Computed values

Compound, Space group, Case, Theory, Remark, Result
GaAs, F-43m, "under a constant hydrostatic pressure of 8 GPa, in shear on (111) along [11-2], other stresses relaxed, stress and strain counted from the hydrostatic state", HSE06 on r2SCAN geometries, "not checked against measurements; a rough estimate, from a coarse k-mesh", estimated ideal shear strength (ISS) at the peak strain from r2SCAN 5.67 GPa
platinum, #225, pure shear stress on the (001) plane in the [110] direction, r2SCAN, "this method missed its lab check; a lower, probably false magnetic state was set aside; sensitive to the electronic smearing; in r2SCAN an instability sets in before the peak", "τ_ideal (true shear stress, first peak) 4.06 GPa; ideal-strength-to-shear-modulus ratio 0.079"
silicon, #227, pure shear stress on the (111) plane in the [11-2] direction, RPBE, the same calculation in r2SCAN missed its lab check, "τ_ideal (true shear stress, first peak) 7.80 GPa"
tungsten, #229, pure shear stress on the (112) plane in the [-1-11] direction, r2SCAN, this method missed its lab check, "τ_ideal (true shear stress, first peak) 19.0 GPa; ideal-strength-to-shear-modulus ratio 0.110"
ZnO, P63mc, "wurtzite structure, in shear on (10-10) along [0001], other stresses relaxed", RPBE, the same calculation in r2SCAN missed its lab check; in r2SCAN an instability sets in before the peak; the crystal gives way abruptly, "τ_ideal (true shear stress, first peak) 11.3 GPa"
gallium nitride, #186, "ordered substitutional alloy with Al occupying 1/8 of the Ga sites, WZ structure, P3m1 Ga7AlN8 cell, charge state q = 0, (10-10)[-12-10] shear loading, other σ_ij = 0", RPBE, not checked against measurements; earlier instabilities weren't tested, "τ_ideal (true shear stress, first peak) 18.7 GPa; engineering shear strain γ at the ideal shear strength 28 %; relative change in ideal shear strength τ_max vs. the pure host 0.8 %"
AlN, P63mc, "ordered alloy with C on 1 of 8 N sites, wurtzite structure, neutral Al8N7C cell of symmetry Cm, in shear on (10-10) along [-12-10], other stresses relaxed", RPBE, "not checked against measurements; the magnetic moment jumps along the path; the cell distorts with no load, and only one orientation of that was followed; earlier instabilities weren't tested", "τ_ideal (true shear stress, first peak) 14.9 GPa; engineering shear strain γ at the ideal shear strength 22.8 %; relative change in ideal shear strength τ_max vs. the pure host -17.1 %"
zirconium diboride, #191, "structure type AlB2, shear plane (10-11), shear direction [-12-10], other σ_ij = 0", PBEsol, the same calculation in r2SCAN missed its lab check, "τ_ideal (true shear stress, first peak) 47.4 GPa"
nickel monosilicide, #62, "MnP prototype, b < a < c setting, pure shear stress on (100) along [010], other strains free to relax", RPBE, "the same calculation in r2SCAN missed its lab check; the structure may change to another form before the highest stress; not well converged with the k-mesh, so an early peak may not be real", "τ_ideal (true shear stress, first peak) 11.9 GPa"
Ti, P63/mmc, "in shear on (10-10) along [-12-10], other stresses relaxed", PBEsol, "the same calculation in r2SCAN missed its lab check; in r2SCAN the structure is unstable, or nearly so, even before it's strained; sensitive to the electronic smearing; earlier instabilities weren't tested", "τ_ideal (true shear stress, first peak) 2.86 GPa"
silicon carbide, #216, pure shear stress on the (111) plane in the [11-2] direction, HSE06 on r2SCAN geometries, the same calculation in r2SCAN missed its lab check; another distortion may set in much earlier, estimated ideal shear strength (ISS) at the peak strain from r2SCAN 31.3 GPa
carbon, #194, "graphitic phase, sheared on the (0001) plane in the [1-100] direction, remaining stresses zero", r2SCAN+rVV10, "this method missed its lab check; so low a stress is rough, and there may be a later peak; the crystal gives way abruptly", "τ_ideal (true shear stress, first peak) 0.26 GPa"
aluminum, #225, "constant hydrostatic P = −2 GPa, (111)[11-2] shear, other σ_ij relaxed, stress and strain referenced to the state under P alone", PBEsol, not checked against measurements; in r2SCAN an instability sets in before the peak, "τ_ideal (true shear stress, first peak) 2.99 GPa; engineering shear strain γ at the ideal shear strength 19.6 %"
nickel monoaluminide, #221, pure shear stress on the (123) plane in the [11-1] direction, RPBE, the same calculation in r2SCAN missed its lab check, "τ_ideal (true shear stress, first peak) 10.1 GPa"
tantalum nitride, #187, "structure type WC, shear plane (0001), shear direction [1-100], constant hydrostatic stress 2 GPa (tensile), other σ_ij relaxed, τ and γ taken from the hydrostatic state", PBEsol, not checked against measurements, "τ_ideal (true shear stress, first peak) 27.9 GPa; engineering shear strain γ at the ideal shear strength 15.2 %"
gold, #225, pure shear stress on the (001) plane in the [110] direction, RPBE, the same calculation in r2SCAN missed its lab check; in r2SCAN an instability sets in before the peak, "τ_ideal (true shear stress, first peak) 1.55 GPa"